First-principles data

crystal  system  functional  remark  C_Q(¹¹⁵In) [MHz]
amorphous phase of In-Ga-Zn-O with 3:1:1 cation stoichiometry  In atom (bonded to 5 O; 2.71 Å from the defect) at interstitial H (charge +1; as a hydroxyl; nearest metals In at 2.3 Å, In at 2.6 Å, In at 2.7 Å, In at 2.9 Å and In at 3.3 Å)  HSE06 on r²SCAN geometries  such values missed their lab check, which had only other elements; a learned potential made the glass; includes a lasting rearrangement of the glass  -241
In-Ga-O in the amorphous phase (In:Ga at. ratio 1:1)  In atom (bonded to 5 O; 3.63 Å from the defect) at interstitial H (charge +1; as a hydroxyl; nearest metals Ga at 2.4 Å, In at 2.6 Å, In at 2.6 Å, In at 2.7 Å and In at 2.9 Å)  HSE06 on r²SCAN geometries  such values missed their lab check, which had only other elements; a learned potential made the glass  -175
In-Zn-O in the amorphous phase (In:Zn at. ratio 2:1)  In atom (bonded to 6 O; 3.76 Å from the defect) at an O vacancy holding one H (charge -1; as H on metal; the missing O was bonded to 3 In; nearest metals In at 1.7 Å, In at 1.9 Å, In at 2.2 Å, In at 3.3 Å and In at 3.7 Å)  HSE06 on r²SCAN geometries  such values missed their lab check, which had only other elements; a learned potential made the glass; it may ionize in a larger cell; metals trap two of the electrons, and in HSE06 such forms are almost never as stable as charge +1; the sign means little, as η is near 1  191
amorphous In-Ga-Zn oxide (In:Ga:Zn = 10:1:1)  In atom (bonded to 6 O; 3.06 Å from the defect) at interstitial H (charge -1; as H on metal; nearest metals In at 1.8 Å, In at 2.6 Å, In at 2.9 Å, In at 3.0 Å and In at 3.1 Å)  LAK on r²SCAN geometries  such values missed their lab check, which had only other elements; a learned potential made the glass; the structure isn't a minimum in HSE06; usually not the lowest form at this charge  356